DFT results

## NaLuO2 (I41/amd), (001) surface, 7.5 Å film
SevenNet-0 (machine-learned potential) results
surface energy γ: 0.80 J/m2

## GaIn$_3$Al$_2$Se$_6$, sheet
PET-MAD-S 1.6 (machine-learned potential) results
E$_{mix}$ (reference: In$_5$GaSe$_6$ and Al$_5$GaSe$_6$ sheets of the same type): -2.207 meV atom⁻¹

## alpha-Sn (Fd-3m), (110) surface, 11.5 Å film, hydrogen-capped
DFT-PBEsol results
surface energy referenced to the bulk and molecular H$_2$: 0.475 J/m2

## spinel Cr$_2$CdS$_4$ (Fd-3m), neutral Cr on the Cd site (CrCd), 28-atom cell, from the pure elements
DFT (LDA) results
remark: doubtful: it includes the strain energy of another functional's geometry
energy of formation: 1.58 eV

## MoW (P2$_1$/m), (001)-oriented surface, 20.5 Å film
DFT-r2SCAN results
electronic DOS in a window of about ±0.2 eV centered on the Fermi energy: 0.595 states/eV per atom

## IrNbTa$_2$ (Fm-3m), (110)-oriented surface, 9.0 Å film
DFT (LDA) results
remark: doubtful: it includes the strain energy of another functional's geometry
surface energy γ: 2.96 J/m2

## Co$_3$Si (P6$_3$/mmc), (0001)-oriented surface, 3.9 Å film
DFT-PBEsol results
surface energy γ: 2.15 J/m2

## In$_2$PAs (P2$_1$3), (001)-oriented surface, 7.4 Å film
DFT-r2SCAN results
remark: doubtful: the cells may differ in a second way, such as a distortion that only some of them made, so their differences needn't come from the stated change
mean NN distance: 2.549 Å
film thickness t from the outermost nuclear positions: 6.725 Å
smallest interatomic separation: 2.502 Å

## CdZnTe2 (P-4m2)
mBJ results
calculated largest E$_g$ near the Fermi energy: 1.950 eV
calculated energy gap between occupied and unoccupied states: 1.950 eV

## SrB$_6$ (Pm-3m), (110)-oriented surface, 8.9 Å film
DFT-r2SCAN results
mean NN distance: 1.871 Å
film thickness t from the outermost nuclear positions: 7.607 Å
smallest interatomic separation: 1.621 Å

## Co, (0001) film, about 14 Å thick, with Ni for the outermost Co
DFT-PBEsol results
vacuum work function: 5.02 eV

## Li$_3$NaC$_2$O$_6$ (C2/m)
DFT-PBE results
highest phonon frequency at q = 0 for the cell used in the calculation: 1455 cm^-1